Simulation summary

| compound | symmetry | functional | result |
|---|---|---|---|
| triclinic K2 Mn1 O10 Si4 | #2 | r2SCAN+U | electron effective mass for density of states calculations 0.32 m₀; 300 K effective density of conduction-band states NC 4.6e+18 cm^-3; separation between the lowest conduction band and the next one of the same spin 1.73 eV; energy separation to the opposite-spin conduction band minimum 0.14 eV; effective mass (holes) 29 m₀; density of states effective mass of holes 8.0 m₀ |
| triclinic C₆H₁₀N₃O₆PZn | #2 | r2SCAN+rVV10 | energy above the hull (EAH) 120 meV/atom; cohesive energy 4.71 eV per atom; theoretical density 2.10 g/cc |
| MnV4O12 | C2 | r2SCAN+U | Néel temperature 3.3 K; MFA critical temperature Tc 4.6 K; TCW -3.0 K; width of the magnon spectrum 0.93 meV; largest spin-wave velocity 0.49 km s⁻¹; lowest spin-wave speed c_min 0.29 km s⁻¹ |
| tetragonal Cs4 Ir1 O4 | #87 | r2SCAN+rVV10 | basal-plane hole effective mass 15 m₀ |
| tetragonal Mn1 Mo1 V4 | #123 | DFT-r2SCAN | plasma frequency 4.87 eV; rms band velocity at the Fermi level 3.64 ×10⁵ m/s; ρ0λ product 8.55 ×10⁻¹⁶ Ω m²; ħω_p,min 2.67 eV; largest principal plasma frequency 5.66 eV; product of resistivity and electron mean free path along the most favourable axis 6.31 ×10⁻¹⁶ Ω m² |
| tetragonal Ba1 Pa1 Rb1 Se4 | #107 | r2SCAN+rVV10 shifted to the HSE06 gap | computed excess of the optical onset over the energy gap 0.66 eV; direct absorption edge (α = 10 μm⁻¹) 2.50 eV; direct absorption coefficient at 589 nm 0.23 per μm; ideal solar cell efficiency for a 0.5 μm thick absorber with direct absorption only 12.3 % |
| monoclinic Ag1 F1 O4 | #12 | DFT-HSE06 | computed lowest direct bandgap 2.49 eV |
| orthorhombic Ba1 F5 Ni1 | #71 | r2SCAN+U shifted to the HSE06 gap | refractive index n along [100] at λ = 589 nm 1.63; real part of the refractive index for E ∥ b at 589 nm 1.75; index of refraction for c-polarized light (589 nm) 1.69 |